DFT (r2SCAN) run on sodium metaborate (NaBO2) [R-3c] finished: a-axis lattice constant = 11.861 Å, c-axis length = 6.346 Å [measured: a = 11.93, c = 6.46 Å]